DFT results

## AlN, C–Ca defect pair (C_N–Ca_Al), charge -1, spin 1/2, about C3v symmetry, nucleus: Al with 4 N at 1.90 to 1.93 Å, 2.67 Å from the atom with the most spin
PBEsol on HSE06 geometries results
remark: the isotropic part lacks core polarization
isotropic ²⁷Al hyperfine coupling a: -3.94 MHz
axial ²⁷Al hyperfine coupling b (A∥ = a + 2b): 1.11 MHz

## alpha-Al2O3, Li substitutional on Al (Li_Al), charge -1, spin 1/2, about C1 symmetry, nucleus: Al with 6 O at 1.86 to 1.95 Å, 1.92 Å from the atom with the most spin
HSE06 results
remark: the isotropic part lacks core polarization
isotropic ²⁷Al hyperfine coupling a: -17.0 MHz
axial ²⁷Al hyperfine coupling b (A∥ = a + 2b): 1.04 MHz